quartz-type GeO2
functional: DFT (PBE)
calculated bandgap: 3.11 eV
lab value: band gap = 6.6 eV (hexagonal, quartz type)

PtNi3SiGe3 in Pm, under uniaxial strain of -0.8% in the [001] direction
functional: DFT (PBEsol)
calculated bandgap: 0.00 eV